DFT results

r2SCAN meta-GGA predicts that Ta2Os in I4/mmm, No. 139 has a formation energy per atom of -0.35 eV per atom.
HSE06+D3 predicts that CdAlBr3Cl in P-1, No. 2 has a formation energy per atom of -1.16 eV per atom.
r2SCAN meta-GGA gives ErScIr2Ga4 in Amm2, No. 38 a formation energy per atom of -0.81 eV per atom.
DFT (PBE) predicts that ReIr in Pmma has a formation energy per atom of -0.29 eV per atom.
r2SCAN+rVV10 predicts that PbBiVO5 in C2/m, No. 12 has a formation energy per atom of -1.96 eV per atom.
r2SCAN meta-GGA predicts that CaYAu in F-43m, No. 216 has a formation energy per atom of -0.50 eV per atom.
r2SCAN+rVV10 gives VCl3 in R-3 a formation energy per atom of -1.70 eV per atom. As measured, VCl3 (R-3) has a formation enthalpy of -1.5 eV/atom (298 K).
r2SCAN meta-GGA gives Sr3PO4N in P63mc, No. 186 a formation energy per atom of -2.58 eV per atom.
r2SCAN meta-GGA gives Li2SiF6 in P42/mnm a formation energy per atom of -3.38 eV per atom. In experiments on Li2SiF6 (P321), the formation enthalpy is -3.317 eV/atom (298.15 K).
r2SCAN meta-GGA gives YTi6Rh3 in Pmma, No. 51 a formation energy per atom of -0.58 eV per atom.
r2SCAN+rVV10 predicts that BiScGeTe4 in R3m, No. 160 has a formation energy per atom of -0.59 eV per atom.
r2SCAN meta-GGA gives MgInRhO4 in Imma, No. 74 a formation energy per atom of -1.80 eV per atom.